crystal; space group; case; functional; remark; result
unfunctionalized Cu2O(111); -; ordered monolayer of the carboxylic acid C9H18O2 (R-COOH → RCOO* + H*, R = octyl, H* on a surface anion); optB88-vdW on rev-vdW-DF2 geometries; "this kind of calculation missed its lab check; a non-stoichiometric surface may be more stable; at one density or more, not every molecule is bonded to the surface; at one density or more, protons moved, so the layer isn't quite the equation's product; at one density or more, includes a rearrangement of the surface"; molecular surface concentration (3.23 or 4.84, whichever has the lower energy per molecule) 3.23 molecules/nm²
decomposition of N2H4* into NH2NH* and H* over Ir(111) with MeCp preadsorbed at 1.2 × 10¹⁴ cm⁻²; -; periodic surface cell of 1.61 square nanometres; RPBE//rev-vdW-DF2; any barrier to entering the layer is left out; transition-state level on the energy profile, with the gas-phase reactant as zero 0.27 eV
an adlayer of acac on Al-terminated RuAl(100); -; 1.61 nm² cell, acac: acetylacetonate; r²SCAN+rVV10//rev-vdW-DF2; "not checked against measurements; a forced packing, past saturation"; average formation energy per adsorbate at a coverage of 5.6 nm⁻², relative to gas-phase CH4, H2O and H2 5.12 eV
dried amorphous SiO2 surface with strained, exposed Si and a free OH density of 1.4 nm⁻²; -; Cl atom (bonded to Si of the surface) of reacted Si2Cl6 (split into Cl5Si2 (on O) and Cl (on Si)), adsorbed at a surface density of 0.69 × 10¹⁴ per cm²; PBEsol ΔSCF on r²SCAN+rVV10 geometries; "not checked against measurements; one small patch, and a learned potential made the glass; the surface is metastable, as it has a lower form; other products may be lower"; EB(Cl 2p3/2) − EB(Cl 2p3/2, Cl bonded to Si in Si2Cl6 gas) -0.55 eV
H-terminated Ge(100)-(2×1) (one H per dimer atom); -; etch step (*Ge)2(*GeH)GeH + H2O(g) + H2O(g) → (*Ge)2GeH(OH) + *GeH2 + H2O(g) (H2O breaking the Ge-Ge dimer bond, with a second H2O as the proton's relay), lateral cell size: 1.28 nm²; r²SCAN+rVV10; not checked against measurements; "co-adsorption energy of the two reactant molecules (negative if bound) -0.60 eV; reaction energy ΔEr (free reactants → free products) 0.05 eV; relative energy of the adsorbed product state (separated reactants = 0) -0.35 eV; desorption energy of the gas-phase product 0.40 eV"
cubic aluminum; Fm-3m, #225; free-standing (111) slab, 0.69 nm thick,, 3 layers of atoms, upper face decorated with ordered oxygen adatoms (7.3 nm⁻²), J ∥ [10-1], T = 300 K; PBEsol on rescaled r²SCAN geometries; not checked against measurements; "G_ball/W 6.01 G₀/nm; ballistic conductance per unit area 0.669 ×10¹⁵ S/m²; ballistic conductance per unit area relative to bulk 0.460; ratio of electrical conductivity to that of the bulk for a common constant relaxation time 0.258; fraction of the adsorbate-free film's ballistic conductance along the same lattice direction 0.543"
clean (100)-oriented TiN surface; -; "N atom (in C6H18HfN3; bonded to 2 C and Hf, and to Ti of the surface; one of 2 alike) of the adsorbed product of the step Hf(NMe2)4 → Hf(NMe2)3* + NMe2*, adsorbed at a surface density of 0.86 × 10¹⁴ per cm²"; RPBE ΔSCF on r²SCAN+rVV10 geometries; "not checked against measurements; the program warned about the relaxation's electronic state; the product may have lower forms; the hole is probably overscreened in this small cell"; chemical shift of the nitrogen 1s binding energy relative to N with 2 C and one Hf as neighbours in TDMAH vapour, with the surface's pre-adsorption work function added -1.00 eV
gaseous GaF2; -; name: gallium difluoride; r²SCAN-D4//ωB97X-D3(BJ); not checked against measurements; "ionisation energy (vertical) 10.59 eV; IE_ad 9.39 eV; electron affinity (vertical) 2.32 eV; adiabatic electron affinity Eea 2.76 eV; anion vertical detachment energy 3.16 eV"
monoclinic ZrO2; P21/c; interstitial Ag; r²SCAN with HSE06 band edges; a lower state may be missing; "zero-phonon transition energy for electron capture by the q = +2 defect 3.53 eV; reorganisation energy λ for electron capture by a centre of charge +2 1.31 eV; average phonon energy ⟨ħω⟩ for electron trapping at a defect of charge +2 56 meV; classical activation energy for non-radiative electron capture by a centre of charge +2 0.94 eV; emission FWHM at 300 K for electron capture in charge state +2 0.71 eV"
clean (110)-oriented NiAl surface; -; O atom (bonded to H and O, and to Al of the surface) of intact adsorbed H2O2, adsorbed at a surface density of 1.08 × 10¹⁴ per cm²; RPBE ΔSCF on r²SCAN+rVV10 geometries; "not checked against measurements; at best metastable, as a reacted form is lower"; ΔEB(O 1s) relative to H2O2(g) (O bound to H and O) after adding Φ of the adsorbate-free surface -3.01 eV
the gas-phase reaction HfCpCl3 + cyclo[CH2SiH2CH2SiH2] → Hf(CH2SiH2CH2SiH2Cl)CpCl2; -; "second reactant: a molecular model of a carbosilane ring of two Si; surface modeled: a low-k organosilicate"; ωB97X-D3(BJ); -; "R_Hf–Cl (reacting bond in reactant 1) 2.35 Å; Mayer bond order of the reacting Hf-Cl bond in the first reactant 1.10; Hirshfeld atomic charge on hafnium in reactant 1 0.56 e; separation between the Si and C atoms of the second reactant's reacting bond 1.89 Å; Mayer bond order of the reacting Si-C bond in the second reactant 1.03; Hirshfeld atomic charge of Si at the reaction center in reactant 2 0.34 e"
orthorhombic Zr2Al3; Fdd2, #43; r2SCAN cell and atomic positions, with b > a > c; r2SCAN meta-GGA; -; Sharvin conductance per unit area through the (111) plane 0.429 ×10¹⁵ S/m²
gas-phase reaction Hf(MeCp)Et3 → Hf(MeCp)Et2 + Et; -; -; ωB97M(2)//PBE0-D3(BJ); not checked against measurements; DH_298 (bond dissociation enthalpy) 308.0 kJ/mol
the aqueous equilibrium [TaO(OH)3(H2O)2] + C3H7NO2 ⇌ [Ta(C3H7NO2)(OH)5] + H2O; -; ligand, in any protonation state: β-alaninate; LC-ωPBE-D3(BJ)/SMD//B3LYP-D4 with no outer waters; not checked against measurements, and ωB97M-V/SMD's mean absolute error on binding constants is 8.1 log units; log_10 K (25 °C) 5.1
cubic diamond (carbon); -; Ga_C-V_C associate, lowest-energy structure on the migration pathway; r2SCAN meta-GGA; "depends on the cell's size; this method missed its lab check"; "defect relaxation volume in charge state -2 at EF = E_VBM 5.9 Å^3; ΔV_rel (q = -2, EF = EC) 4.2 Å^3"
HfF4(100) surface; -; reaction Hf* + 4 F* + 3 H2(g) → Hf vacancy + HfH3F(g) + 3 HF(g) at a top Hf atom (originally bonded to 6 F), in-plane supercell area: 1.52 nm2; r²SCAN+rVV10; this method missed its lab check on which materials etch; energy of the overall reaction per atom removed 10.64 eV
CuAl2; I4/mcm; O trapped at a vacancy of Cu; r²SCAN+rVV10 on rescaled r²SCAN geometries; not checked against measurements; "log₁₀(N_vac/N_host) for a trapped O fraction of 0.5 at T = 100 °C -2.8; log₁₀(N_vac/N_host) for a trapped O fraction of 0.5 at T = 400 °C -2.0; log₁₀(N_vac/N_host) for a trapped O fraction of 0.5 at T = 800 °C -1.7"
aqueous-phase scission of the germanium–tin bond in Ge(OH)3-SnH3 (a molecular model for GeSn) by the OH⁻ ion; -; associative pathway, 3 additional explicit waters, etchant concentration 1 mol/L; ωB97M-V/SMD//B3LYP-D4; this method missed its lab check; "free energy of the pre-reaction complex with respect to the isolated reactants at 25 °C 11.1 kJ/mol; ΔG of TS1 for Ge-O bond formation at 25 °C with respect to the separate reactants 32.0 kJ/mol; Gibbs free energy of the first intermediate (adduct) relative to the separated reactants at 25 °C 14.6 kJ/mol; ΔG of TS2 vs. separated reactants (Ge–Sn cleavage, 25 °C) 49.3 kJ/mol; ΔG(IM2) relative to isolated reactants (bond cleaved, new group on central atom, T = 25 °C) 32.5 kJ/mol; G(TS3, H transfer) − G(isolated reactants) at 25 °C 75.5 kJ/mol"
amorphous phase of In-Ga-Zn-O with 1:1:2 cation stoichiometry; -; O atom (bonded to 2 In and 2 Zn at 1.94 to 2.24 Å), defect-free, melt-quenched sample 5; HSE06 on r²SCAN geometries; "such values missed their lab check; a learned potential made the glass"; C_Q(¹⁷O) 3.17 MHz
CH3NCH2 adsorbed on Si-terminated tetragonal MoSi2(112); -; -; RPBE//rev-vdW-DF2; the same calculation in rev-vdW-DF2 missed its lab check; "chemisorption or physisorption energy (negative if bound) -0.84 eV; formation energy referenced to gas-phase CH4, NH3 and H2 2.48 eV"
surface-bound CHOH on silicon-terminated TaSi2(10-12); -; -; optB88-vdW//rev-vdW-DF2; "the same calculation in rev-vdW-DF2 missed its lab check; the surface itself rearranges"; formation energy referenced to gas-phase CH4, H2O and H2 1.32 eV
gaseous HNCO; -; name: isocyanic acid; CCSD(T)//ωB97X-D3(BJ); "not checked against measurements; the ion is at best metastable"; anion vertical detachment energy 0.73 eV
Mg at the coincidence interface between Ru(0001) and β-Si3N4(0001); -; one solute per 1.58 nm² of interface, lattice-matched at 25:3 surface cells with a 30° twist, mismatch strain of 2.6% and 2.6% taken up by Si3N4; r2SCAN meta-GGA; "not checked against measurements; an idealized interface, with no sites tried inside the Si3N4"; free-surface segregation energy in ruthenium, solute on the Ru fracture surface, referenced to a bulk substitutional site (negative if bound) -1.89 eV
hydrogenated amorphous silicon carbide (SiC:H) with 42% H (modelled as Si40C44H60); -; reaction Si-CH3 + HCl → Si-Cl + CH4 of one molecule with one Si-CH3 bond, mean over 3 typical bonds; rev-vdW-DF2 on r²SCAN+rVV10 geometries; "the same calculation in r2SCAN+rVV10 missed its lab check on reaction energies; the glass is a bond-switching model"; reaction energy (relative to the gas-phase molecule and pristine glass, by-product in the gas phase, negative if exothermic) -1.25 eV